Simulation summary

[DFT-LDA] ReMo3S7Se in P3m1 (remark: doubtful: it includes the strain energy of another functional's geometry): formation energy = -0.87 eV/atom
[GGA-PBEsol] Ni6CuAu in P2/m: net magnetic moment = 0.39 μB/atom
[BLYP] Cs2Rb2NiPdSe4 in Pmm2 (remark: doubtful: it includes the strain energy of another functional's geometry): formation energy = -0.93 eV/atom
[HSE] CsRbNiC2 in P-6m2: calculated smallest direct gap = 1.548 eV
[GFN1-xTB (tight binding)] Ga3AlPAs3 in P3m1: bulk modulus = 60 GPa
[vdW-DF3-opt2] YZrGe in I4/mmm: density of states within about 0.2 eV of the Fermi level = 1.152 states/eV per atom
[PET-OMat-S (machine-learned potential)] Mn3CoGa4 in P4/mmm, +2% biaxial strain in the (110) plane: volume = 13.4 Å³/atom
[PBEsol+DMFT] Co4SiGe in Pmc21: largest lasting moment of a d shell in the paramagnet = 0.302 μB, largest instantaneous moment of a d shell = 1.417 μB, mass enhancement of the quasiparticles = 1.586
[r²SCAN] Hg2ZnSeTe2 in P3m1, 4 GPa: lattice constant a = 4.312 Å, lattice constant c = 10.78 Å, density = 7.662 g/cm³, mean distance to the nearest neighbour = 2.624 Å, shortest distance from Hg to its first shell of neighbours = 2.606 Å, longest distance from Hg to its first shell of neighbours = 2.744 Å
[r²SCAN] KRuBi2O6 in R3: net magnetic moment = 0.29 μB/atom
[vdW-DF2] Pd4InSn2Sb in I4/mmm, lattice fixed to that of Au4InSn2Sb (remark: doubtful): density of states within about 0.2 eV of the Fermi level = 0.622 states/eV per atom
[rev-vdW-DF2] Sr2SBr2 in R-3m: bulk modulus = 20 GPa
[r2SCAN+D3(BJ)] CH6BF4N3 in R3m, 1 GPa (remark: doubtful): hole mass (harmonic mean over directions) = 3.349 m_e
[r²SCAN] NiCo2Sn2 in Pmma: density of states within about 0.2 eV of the Fermi level = 0.596 states/eV per atom, spin polarisation near the Fermi level = -19.04 %, largest spin moment on one atom = 0.882 μB
[DFT-LDA] NpSi2 in C2/c, biaxially strained by +3% in the (001) plane: calculated band gap = 0.00 eV
[r²SCAN] Cr2NiCu in P4/mmm: volume = 12.0 Å³/atom